Simulation summary

[HSE06] dangling bond on a Si atom back-bonded to two Si atoms and one Ge atom near the interface of nitrided SiO2 with Si0.75Ge0.25(110) pseudomorphically strained to Si, 0.7 Å from interface 1 on the Si0.75Ge0.25 side (remark: one site in one model; one charge is only metastable; this method failed its lab check on Si and SiC): transition level above valence band of Si0.75Ge0.25 (+1/0) = -0.11 eV, transition level below conduction band of Si0.75Ge0.25 (+1/0) = 1.01 eV, transition level above valence band of amorphous SiO2 (+1/0) = 3.66 eV, transition level below conduction band of amorphous SiO2 (+1/0) = 3.81 eV